{"formula": "ordered Ba0.5Sr0.5Hf0.5Zr0.5O3", "sg": "F-43m, no. 216", "xc": "GGA-PBEsol", "remark": "doubtful: the cell and its end members may not have kept one structure", "Ba2HfZrO6–Sr2HfZrO6 mixing energy (Fm-3m endmembers as reference) [meV atom⁻¹]": 2.388}